Simulation summary

Sr2Pd2Si in Fdd2 by r²SCAN → elastic constant (C44) 23.0 GPa, elastic constant (C55) 26.0 GPa, elastic constant (C66) 35.5 GPa
Sr3MgIn2 in P4/mmm by r²SCAN → elastic constant (C11) 38.3 GPa, elastic constant (C12) 21.5 GPa, elastic constant (C13) 21.9 GPa, elastic constant (C33) 35.8 GPa, elastic constant (C44) 28.7 GPa, elastic constant (C66) 26.7 GPa
Mg7(PO4)2(OH)8 in P21/c by r²SCAN → elastic constant (C46) -14.9 GPa
YIrO4 in P21/c by r²SCAN (remark: elastically unstable) → elastic constant (C44) 84.9 GPa, elastic constant (C55) 60.9 GPa, elastic constant (C66) -25.2 GPa, elastic constant (C15) 11.6 GPa, elastic constant (C25) 24.2 GPa, elastic constant (C35) -8.2 GPa
Cu2FeAsO6 in P1 by r2SCAN+U → elastic constant (C24) 11.5 GPa, elastic constant (C25) -1.9 GPa, elastic constant (C26) -7.3 GPa, elastic constant (C34) 35.0 GPa, elastic constant (C35) 10.1 GPa, elastic constant (C36) -11.3 GPa
B2AsP in I-42d by r²SCAN → elastic constant (C11) 325 GPa, elastic constant (C12) 69.8 GPa, elastic constant (C13) 71.2 GPa, elastic constant (C33) 324 GPa, elastic constant (C44) 177 GPa, elastic constant (C66) 176 GPa
Zr3TiIn2 in Cmmm by r²SCAN → elastic constant (C11) 123 GPa, elastic constant (C12) 77.3 GPa, elastic constant (C13) 94.4 GPa, elastic constant (C22) 134 GPa, elastic constant (C23) 82.9 GPa, elastic constant (C33) 128 GPa
Hf2V3Si4 in P21/c by r²SCAN → elastic constant (C11) 329 GPa, elastic constant (C12) 126 GPa, elastic constant (C13) 88.5 GPa, elastic constant (C22) 333 GPa, elastic constant (C23) 85.2 GPa, elastic constant (C33) 385 GPa
Zr2TiS6 in C2/m by r2SCAN+rVV10 → elastic constant (C44) 45.1 GPa, elastic constant (C55) 30.4 GPa, elastic constant (C66) 23.4 GPa, elastic constant (C15) 6.6 GPa, elastic constant (C25) 10.2 GPa, elastic constant (C35) 37.1 GPa
Zr8Bi2S in C2/m by r²SCAN → elastic constant (C44) 85.6 GPa, elastic constant (C55) 42.0 GPa, elastic constant (C66) 49.8 GPa, elastic constant (C15) 7.1 GPa, elastic constant (C25) -3.5 GPa, elastic constant (C35) 6.7 GPa
Zn2SiO4 in Pbca by r²SCAN → elastic constant (C44) 47.6 GPa, elastic constant (C55) 43.3 GPa, elastic constant (C66) 33.8 GPa
MoRu in Cmmm by r²SCAN → elastic constant (C11) 445 GPa, elastic constant (C12) 264 GPa, elastic constant (C13) 212 GPa, elastic constant (C22) 409 GPa, elastic constant (C23) 201 GPa, elastic constant (C33) 442 GPa
TbBi2O4Br in P4/mmm by r²SCAN → elastic constant (C11) 174 GPa, elastic constant (C12) 91.7 GPa, elastic constant (C13) 32.6 GPa, elastic constant (C33) 83.6 GPa, elastic constant (C44) 26.5 GPa, elastic constant (C66) 87.2 GPa
monoclinic Sr2MnMoO6 by r2SCAN+U → elastic constant (C11) 222 GPa, elastic constant (C12) 93.7 GPa, elastic constant (C13) 108 GPa, elastic constant (C22) 204 GPa, elastic constant (C23) 92.8 GPa, elastic constant (C33) 213 GPa
Ba2RuO3 in Immm by r²SCAN → elastic constant (C44) 38.5 GPa, elastic constant (C55) 39.4 GPa, elastic constant (C66) 40.8 GPa
Ir2S3 in Pbcn by r²SCAN → elastic constant (C11) 348 GPa, elastic constant (C12) 104 GPa, elastic constant (C13) 96.9 GPa, elastic constant (C22) 335 GPa, elastic constant (C23) 151 GPa, elastic constant (C33) 330 GPa
SrZnSi2 in Cmcm by r²SCAN → elastic constant (C55) 40.5 GPa, elastic constant (C66) 44.3 GPa
C4H3N2O3PZn in P21/c by r2SCAN+rVV10 → elastic constant (C46) 1.8 GPa
Y2SnSi in P21/m by r²SCAN → elastic constant (C46) 19.3 GPa
Ti2VO5 in C2/c by r2SCAN+U → elastic constant (C46) -4.6 GPa
HfS2 in P21/m by r²SCAN → elastic constant (C11) 132 GPa, elastic constant (C12) 65.8 GPa, elastic constant (C13) 61.1 GPa, elastic constant (C22) 129 GPa, elastic constant (C23) 37.1 GPa, elastic constant (C33) 193 GPa
LuYO2(O2) in Cm by r²SCAN → elastic constant (C46) 9.1 GPa
La3Sn4 in Cmcm by r²SCAN → elastic constant (C11) 89.0 GPa, elastic constant (C12) 39.3 GPa, elastic constant (C13) 39.9 GPa, elastic constant (C22) 106 GPa, elastic constant (C23) 32.3 GPa, elastic constant (C33) 93.3 GPa
Ba2P3 in P21/c by r2SCAN+rVV10 → elastic constant (C46) 0.7 GPa
Y5Pd4Si6 in Immm by r²SCAN → elastic constant (C44) 70.8 GPa, elastic constant (C55) 71.0 GPa, elastic constant (C66) 79.1 GPa
Ca2GaGeN in P21/m by r²SCAN → elastic constant (C46) 7.8 GPa
Pt5In in C2/m by r²SCAN → elastic constant (C46) -13.8 GPa
CuAlSeS in I212121 by r²SCAN → elastic constant (C11) 106 GPa, elastic constant (C12) 63.7 GPa, elastic constant (C13) 66.1 GPa, elastic constant (C22) 108 GPa, elastic constant (C23) 65.8 GPa, elastic constant (C33) 111 GPa
HfNi4Pd in F-43m by r²SCAN → elastic constant (C11) 333 GPa, elastic constant (C12) 148 GPa, elastic constant (C44) 106 GPa
Cu3AsSe3S in Cm by r²SCAN → elastic constant (C46) -0.2 GPa
double perovskite Ca2MnReO6 in P21/c by r2SCAN+U → elastic constant (C46) 0.5 GPa
ZnSc2(SeO3)4 in Pc by r²SCAN → elastic constant (C44) 22.8 GPa, elastic constant (C55) 30.3 GPa, elastic constant (C66) 22.5 GPa, elastic constant (C15) 2.4 GPa, elastic constant (C25) -2.1 GPa, elastic constant (C35) -4.0 GPa